| crystal | symmetry | case | theory | 1D u_rms(Al) at 298 K (r2SCAN) [Å] |
|---|---|---|---|---|
| Sc₂Nb₂AlC₃ | P6₃/mmc | element: Al | r2SCAN, harmonic | 0.138 |